Within r²SCAN, the (100) surface of Mn3Ni (space group I4/mmm) (7.0 Å film) is found to have a density of states within about 0.2 eV of the Fermi energy of 0.932 states/eV per atom, a degree of spin polarisation around E$_{F}$ of -6.20 % and a largest local spin magnetic moment μ$_{spin}$ of 3.740 μB.
Within r²SCAN, Sn5BiSb4 (space group I4/mmm) is found to have a density of states within about 0.2 eV of the Fermi energy of 0.523 states/eV per atom.
The (110) surface of Ir3Co4Pt (space group P4mm) (5.6 Å film) was studied in PBEsol, where its density of states within about 0.2 eV of the Fermi energy equals 1.669 states/eV per atom, its degree of spin polarisation around E$_{F}$ equals -12.69 % and its largest local spin magnetic moment μ$_{spin}$ equals 1.845 μB.
Within HSE06, MgZr2As2 (space group P4/mbm) is found to have a density of states within about 0.2 eV of the Fermi energy of 0.196 states/eV per atom.
Within HLE17, the (001) surface of TiNi2Cu (space group Pmmn) (13.1 Å film) is found to have a density of states within about 0.2 eV of the Fermi energy of 0.708 states/eV per atom.
Within optB88-vdW, the (100) CoPtNi$_{2}$ surface (space group #139) (film 5.4 angstroms in thickness) (remark: doubtful) is found to have a density of states within about 0.2 eV of the Fermi energy of 1.470 states/eV per atom.
the (001) Ba$_{8}$AuIn$_{2}$ surface (space group #12) (film 15.1 angstroms in thickness) was studied in HSE06, where its density of states within about 0.2 eV of the Fermi energy equals 0.835 states/eV per atom.
the (010) ZrNbNiP surface (space group #11) (film 3.6 angstroms in thickness) was studied in PBEsol, where its density of states within about 0.2 eV of the Fermi energy equals 0.817 states/eV per atom.
Within HSE06, the (110) surface of Sc4Zr (space group I4/m) (15.2 Å film) is found to have a density of states within about 0.2 eV of the Fermi energy of 0.922 states/eV per atom.
the (10-10) Sc$_{4}$IrCu$_{2}$Al surface (space group #166) (film 6.6 angstroms in thickness) was studied in HISS, where its density of states within about 0.2 eV of the Fermi energy equals 0.502 states/eV per atom.
Within mBEEF, the (001) Ti$_{2}$Cr$_{2}$C$_{3}$ surface (space group #12) (film 14.4 angstroms in thickness) (remark: doubtful: the cells may be in different spin or electronic states, so their differences needn't come from the stated change) is found to have a density of states within about 0.2 eV of the Fermi energy of 0.466 states/eV per atom.
Within PBEsol, the (010) Ta$_{2}$NbAsP$_{2}$ surface (space group #38) (film 19.9 angstroms in thickness) is found to have a density of states within about 0.2 eV of the Fermi energy of 0.316 states/eV per atom.
Within r²SCAN, NaCu$_{4}$S$_{4}$ (space group #164) is found to have a density of states within about 0.2 eV of the Fermi energy of 0.249 states/eV per atom.
the (110) Ta$_{2}$NbWC$_{4}$ surface (space group #99) (film 11.1 angstroms in thickness) was studied in PBEsol, where its density of states within about 0.2 eV of the Fermi energy equals 0.409 states/eV per atom.
BaBi3 (space group Pm-3m) was studied in HSE06, where its density of states within about 0.2 eV of the Fermi energy equals 0.531 states/eV per atom.
Sc$_{4}$NS (space group #12) was studied in BEEF-vdW, where its density of states within about 0.2 eV of the Fermi energy equals 0.618 states/eV per atom.